Al2 Ga1 N3 (No. 146), tin-on-gallium substitution (Sn_Ga) (site 1 of 2), 1 out of 8 by PBE -> substitution energy 3.48 eV
In1 N2 Y1 (No. 123), (1 1 0) face, 7.2-Å-thick slab by MACE-MPA-0 (machine-learned potential) -> surface energy per unit area 0.84 J/m^2
O4 Sn3 Zn1 (No. 25) by PBE+D3(BJ) -> conduction-band effective mass 0.48 mₑ
ordered Sn0.5Si0.5O2, (010) slab, approximately 10 Å in thickness, {110}-oriented in the parent tetragonal frame, sulfur in place of the outermost oxygen by WC -> electronic density of states near the Fermi level (within about 0.2 eV) 0.093 states/eV per atom